{"formula": "La3Pt2Si2N3", "sg": "I4/mmm, No. 139", "xc": "r²SCAN", "5d-projected electron count per La site in the occupied bands": 1.6, "band center ε_5d − E_F of occupied La states [eV]": -2.99, "4f-projected electron count per La site in the occupied bands": 0.2, "band center ε_4f − E_F of occupied La states [eV]": -2.53, "5d-projected electron count per Pt site in the occupied bands": 8.9, "band center ε_5d − E_F of occupied Pt states [eV]": -4.90}
{"formula": "Hg2ReO5(OH)", "sg": "Cm, No. 8", "xc": "r²SCAN+SOC", "SOC-induced valence-band spin splitting [meV]": 100, "conduction band spin-splitting energy [meV]": 0.00, "conduction-band spin-splitting coefficient α [eV Å]": 0.06}
{"formula": "KIr2O6", "sg": "P-31m, No. 162", "xc": "r²SCAN", "magnetic moment per atom [μB per atom]": 0.0}
{"formula": "SrMoSbO6", "sg": "P-31c, No. 163", "xc": "r²SCAN+U", "ΔE_f [eV atom⁻¹]": -2.2}
{"formula": "C30H32N2O2S2Si2", "sg": "P-1, No. 2", "xc": "r²SCAN+rVV10", "electron effective mass for density of states calculations [m_e]": 7.1, "effective density of states for electrons at T = 300 K [cm^-3]": 4.7e+20, "gap to the next-higher conduction band [eV]": 0.57, "effective hole mass [m_e]": 8.6, "m*_DOS,h [m_e]": 7.5, "effective density of states for holes at T = 300 K [cm^-3]": 5.2e+20}
{"formula": "Sc8OsAg2", "sg": "C2/m, No. 12", "case": "189Os Mössbauer spectrum", "xc": "r²SCAN", "δ(Os) relative to the ¹⁸⁹Ir source [mm/s]": -1.93}
{"formula": "BaLa5In4", "sg": "P4/mmm, No. 123", "xc": "r²SCAN", "λ_dip (reflectance) [nm]": 600, "reflectance at the dip [%]": 55}
{"formula": "Sc4GeAs3", "sg": "Pm-3m, No. 221", "xc": "r²SCAN", "incompressibility [GPa]": 89}
{"formula": "V3ZnN", "sg": "Cmcm", "xc": "r²SCAN", "⟨ε_2^inter⟩ (800–2500 nm)": 48}
{"formula": "Co2Pt2O7", "sg": "Fd-3m, No. 227", "xc": "r²SCAN+U", "closest Pt–O contact distance [angstrom]": 1.96, "closest Co–O contact distance [angstrom]": 2.10}
{"formula": "RbLiSbCl6", "sg": "P312", "case": "121Sb Mössbauer spectrum", "xc": "r²SCAN+rVV10", "Sb IS vs. InSb [mm/s]": -4.26, "quadrupole coupling eQV_zz at the Sb site [mm/s]": 0.16, "EFG tensor eigenvalue V_zz for Sb [×10²¹ V/m²]": -0.37, "quadrupole asymmetry parameter for antimony": 0.00}
{"formula": "CsCuScF6", "sg": "Imma, No. 74", "xc": "HSE06", "largest absolute integrated magnetization in any Cu atomic sphere [μB]": 0.83}